Computed values

Nb3Ta [Fm-3m] by PET-MAD-S 1.6 (machine-learned potential) => polycrystalline longitudinal sound velocity 3.582 km s⁻¹, aggregate shear-wave velocity VS 1.274 km s⁻¹, Debye temperature derived from elastic moduli 163.7 K